First-principles data

the surface reaction CHCHC_ads → CHC_ads + CH_ads over Mo(110) was studied in rev-vdW-DF2 (remark: not checked against measurements), where its reaction energy with each species adsorbed separately equals -0.91 eV.